PBEsol on r²SCAN geometries run on HfB2 (P6/mmm), Co on B's site, rich limits set by the pure elements or spontaneous vacancies, ignoring other compounds (remark: not checked against measurements; may not be converged with the cell's size) finished: solution energy of Co under Hf-rich conditions, relative to bulk Co = 1.12 eV, solution energy of Co under B-rich conditions, relative to bulk Co = 2.74 eV
r²SCAN+rVV10 on r²SCAN geometries run on interstitial Rh in OSG (SiCOH) (a quarter of bridging linkages CH2), q = +1 e, Fermi level in mid-gap, arithmetic mean over the global-minimum sites of the cells (remark: not checked against measurements; the glass is a bond-switching model) finished: solution energy relative to bulk Rh = 4.07 eV, solution energy referenced to the isolated Rh atom = -1.72 eV
PBEsol on r²SCAN geometries run on interstitial Pd in amorphous Si3N4, q = -1 e, Fermi level in mid-gap, arithmetic mean over the global-minimum sites of the cells (remark: not checked against measurements; a learned potential made the glass; the guest binds to a flaw of the glass in some cells; charge or spin leaves the guest in some cells; the glass settled further in some cells) finished: solution energy relative to bulk Pd = 1.68 eV, solution energy referenced to the isolated Pd atom = -2.76 eV
optB86b-vdW on r²SCAN geometries run on WSi2 (tungsten disilicide) (I4/mmm, No. 139), Si-site Ir (IrSi), element-rich limits at μi = μi(pure element) or where a vacancy formation energy reaches zero, other compounds neglected (remark: not checked against measurements; may not be converged with the cell's size) finished: solution energy of Ir under W-rich conditions, relative to bulk Ir = 2.04 eV, solution energy of Ir under Si-rich conditions, relative to bulk Ir = 2.50 eV
PBEsol on r²SCAN geometries run on AlOs (Pm-3m, No. 221), Al-site vanadium, element-rich limits at μi = μi(pure element) or where a vacancy formation energy reaches zero, other compounds neglected (remark: not checked against measurements) finished: solution energy of V under Os-rich conditions, relative to bulk V = -1.06 eV, solution energy of V under Al-rich conditions, relative to bulk V = -0.35 eV
RPBE on r²SCAN geometries run on TaN (tantalum nitride) (P-6m2, No. 187), Ta-site Pd (PdTa) (remark: not checked against measurements) finished: Pd impurity formation energy, referenced to bulk Pd and bulk Ta = 3.69 eV
r²SCAN+rVV10 on rescaled r²SCAN geometries run on AlIr (Pm-3m, No. 221), Br trapped at a vacancy of Ir, Br with 8 Al and 5 Ir neighbors, including Ir vacancy formation, chemical potentials from gaseous Br2 for Br and the pure element for Ir (remark: not checked against measurements; the real crystal is probably full of vacancies, unlike this ideal one) finished: energy of solution ΔE_sol (ZPE not included) = 6.22 eV, energy of dissolution (r2SCAN ZPVE included) = 6.24 eV
PBEsol on r²SCAN geometries run on Ti2AlC (P63/mmc), Nb on Al's site (remark: not checked against measurements) finished: Nb impurity formation energy, referenced to bulk Nb and bulk Al = 1.77 eV